{"compound": "TeTi", "space_group": "P-6m2", "method": "r2SCAN", "Debye temperature from elastic wave velocities [K]": 360.0}
{"compound": "InN2Sc", "space_group": "R3m", "method": "PET-MAD-S 1.6+D3(BJ) (machine-learned potential)", "formation energy from the elements [eV per atom]": -1.03}
{"compound": "F3NbRb", "space_group": "Pm-3m", "method": "PET-OMat-S (machine-learned potential)", "Γ-point frequency of the computational cell's topmost phonon branch [cm^-1]": 499.6}
{"compound": "fluorite-type SrCl2", "space_group": "Fm-3m", "system": "+2.4% biaxial strain in the (111) plane", "method": "GW (G0W0 from LDA)", "computed E_g (direct) [eV]": 7.838, "measured": "unstrained SrCl2 (Fm-3m): band gap = 7.5 eV"}
{"compound": "CaPb4S3Se2", "space_group": "C2/m", "method": "r2SCAN", "mass per unit volume [g/cm^3]": 6.856, "average nearest-neighbor distance [Å]": 2.927, "length of lattice vector a [Å]": 13.43, "lattice parameter b [Å]": 6.021, "c lattice constant [Å]": 9.502, "interaxial angle β in the conventional cell [degrees]": 134.9}
{"compound": "Co2NiPt", "space_group": "I4/mmm", "system": "-3% biaxial strain in the (100) plane, other dimensions held", "method": "AM05", "density of electronic states g(E) within roughly 0.2 eV on either side of the Fermi level [states/eV per atom]": 1.101, "average Fermi velocity [10⁵ m/s]": 3.037, "spin polarisation of the electronic states near the Fermi level [%]": -66.24, "maximum spin magnetic moment on a single atom [μ_B]": 1.689}
{"compound": "CoNb5", "space_group": "P4/mmm", "method": "PET-OMat-S (machine-learned potential)", "Γ-point frequency of the computational cell's topmost phonon branch [cm^-1]": 232.3}
{"compound": "pyrite-type RuS2", "space_group": "Pa-3", "system": "at 6 GPa", "method": "PBEsol", "shear modulus (VRH average) [GPa]": 139.6, "Young's modulus E in the Hill approximation [GPa]": 347.3, "c11 [GPa]": 494.0, "c12 [GPa]": 91.90, "c44 [GPa]": 109.0}
{"compound": "CdZn2Se2Te", "space_group": "P3m1", "method": "PBEsol", "frequency of the lowest Γ-point optical mode (negative values denote imaginary frequencies) [cm^-1]": 29.44}
{"compound": "Hf3O8Sn", "space_group": "I-42m", "method": "HSE06", "remark": "without LO-TO splitting", "highest optical phonon frequency at Γ [cm^-1]": 738}
{"compound": "Pd5Sr", "space_group": "P6/mmm", "method": "r2SCAN+rVV10+SOC", "formation energy from the elements [eV per atom]": -0.36}
{"compound": "MoAs2", "space_group": "Cmc21", "method": "PBEsol", "computed band gap E_g [eV]": 0.00, "measured": "MoAs2 (C2/m): band gap = 0 eV (a metal, no gap)"}
{"compound": "AlCuPt", "space_group": "Imm2", "method": "r2SCAN", "λ": 0.308, "electron mean free path (EMFP) at 300 K [nm]": 15.08}
{"compound": "AuTi2", "space_group": "I4/mcm", "method": "PET-OMat-S (machine-learned potential)", "c11 [GPa]": 135.4, "c12 [GPa]": 116.9, "c13 [GPa]": 86.99, "c33 [GPa]": 210.7, "c44 [GPa]": 8.79}
{"compound": "CoSiTi", "space_group": "P-62m", "method": "HISS", "atomic volume [Å³ per atom]": 12.3}
{"compound": "Mg3BN3", "space_group": "P4/mmm", "system": "at 12 GPa", "method": "r2SCANh", "computed E_g (direct) [eV]": 1.435}